SnPb₃S₄ (P4/mmm, #123), Pm-3m order | PBEsol (remark: doubtful: the cells may differ in a second way, such as a distortion that only some of them made, so their differences needn't come from the stated change) | energy relative to the ordered Pmn21 structure 2.154 meV atom⁻¹
RuPN (Pmn2₁, #31), Pm order | N12 (remark: doubtful: it includes the strain energy of another functional's geometry) | energy relative to the ordered Pmn21 structure -6.850 meV atom⁻¹
Cd₄S₃Se (Pm, #6) | PBEsol | energy relative to the ordered Pmn21 structure 2.084 meV atom⁻¹
Mg2GaSbN4 (Pmc21) | HSE06 | energy relative to the ordered Pmn21 structure 60.38 meV atom⁻¹
TiMg₂SiN₄ (Pm, #6) | RPA@r²SCAN | energy relative to the ordered Pmn21 structure 24.57 meV atom⁻¹